Computed values

crystal & symmetry & case & functional & remark & result \\
\hline
alpha-quartz SiO2 & P3221 & N on O's site next to interstitial F, charge 0, atom: N with 1 F at 1.45 Å and 2 Si at 1.71 Å, part of the defect & PBEsol ΔSCF on r²SCAN geometries & such values missed their lab check & N 1s core-level binding energy shift relative to substitutional N on the O site in charge state -1 5.39 eV \\
β-Si3N4 & P63/m & Nb on Si's site, charge +1, atom: N with 2 Si at 1.75 Å and 1 Nb at 1.92 Å, 1.9 Å from the defect & PBEsol ΔSCF on r²SCAN geometries & such values missed their lab check & N 1s BE shift referenced to the same crystallographic site in the pristine host 0.59 eV; N 1s core-level binding energy shift relative to the average over N sites in the perfect crystal 0.69 eV \\
hydroxylated monoclinic HfO$_2$(-111) surface (2.3 terminal OH/nm², 2.3 bridging OH/nm²) & - & N atom (bonded to 2 N, and to Hf of the surface) of intact adsorbed benzotriazole, coverage 0.76 per nm² & r²SCAN ΔSCF on r²SCAN+rVV10 geometries & not checked against measurements & core-level N 1s binding-energy shift (relative to N bonded to 2 N in gaseous benzotriazole) -0.11 eV; initial-state part of the N 1s shift (relative to N bonded to 2 N in gaseous benzotriazole) 1.21 eV; final-state (screening) part of the N 1s shift (relative to N bonded to 2 N in gaseous benzotriazole) -1.32 eV \\
α-gallium(III) nitride & - & Ga antisite on the N site ($\mathrm{Ga_{N}}$), charge -2, atom: N with 4 Ga at 1.90 to 1.99 Å, 3.3 Å from the defect & HSE06 ΔSCF on r²SCAN geometries & such values missed their lab check & N 1s binding energy shift with respect to the pristine bulk -1.10 eV \\
clean Ru(0001) & - & N atom (bonded to 2 C and Zr) of intact adsorbed Zr(NMe2)4, coverage 0.99 per nm² & r²SCAN ΔSCF on r²SCAN+rVV10 geometries & not checked against measurements; the hole is probably overscreened in this small cell; a charge-transfer final state, so the main line may lie higher & N 1s core-level shift (CLS) referenced to N bonded to 2 C and Zr in a free Zr(NMe2)4 molecule, with the adsorbate-free substrate's work function added 0.12 eV; final-state (screening) part of the N 1s shift (relative to N bonded to 2 C and Zr in gaseous Zr(NMe2)4, after adding the adsorbate-free surface's work function) -1.60 eV \\
atomistic model 2 of a layer of SiO$_2$ on top of Si$_3$N$_4$ & - & N atom (bonded to 3 Si at 1.69 to 1.97 Å; 2.0 Å from the defect's centre; 0.6 Å into the amorphous Si3N4 from the interface) at a Si dangling bond (backed by three N) (charge -1; 2.5 Å into the amorphous Si3N4 from the interface) in a stack & PBEsol ΔSCF on HSE06 geometries & atoms' shifts narrowly missed their lab check; one small model of the interface & N 1s binding energy shift relative to the average inside the defect-free amorphous Si$_3$N$_4$ -1.11 eV; nitrogen 1s chemical shift excluding final-state screening, referred to the average photoemission line inside the amorphous Si$_3$N$_4$ film without the defect -1.05 eV; screening contribution to the N 1s binding-energy shift with respect to the average inside the a-Si$_3$N$_4$ without the defect -0.06 eV \\
am-Al$_2$O$_3$ with a surface OH concentration of 7.2 per nm² & - & N atom (bonded to 2 C and Mo; accepting an H bond from O; one of 2 alike) of intact adsorbed Mo(NMe2)4, coverage 0.90 per nm² & HSE06 ΔSCF on r²SCAN+rVV10 geometries & not checked against measurements; one small patch, and a learned potential made the glass; the surface is metastable, as it has a lower form; at best metastable, as a reacted form is lower & core-level N 1s binding-energy shift (relative to N bonded to 2 C and Mo in gaseous Mo(NMe2)4) 0.27 eV \\